First-principles data

- B1 NpSe: DFT-LDA (remark: doubtful: it includes the strain energy of another functional's geometry) formation energy per atom -0.67 eV/atom
- ordered Ta<sub>0.5</sub>Nb<sub>0.5</sub>W<sub>0.5</sub>Mo<sub>0.5</sub>(110) surface [#216], 6.8 Å thick film: rMS-RPBEl (remark: doubtful: it includes the strain energy of another functional's geometry) surface formation energy 2.96 J m-2
- LiLuS<sub>2</sub> [#166]: GGA-PBEsol bulk modulus B<sub>0</sub> 55 GPa
- In2SeS [P2/m], (100) surface, 18.5 Å film: GGA-PBEsol (remark: doubtful) work function Φ 5.19 eV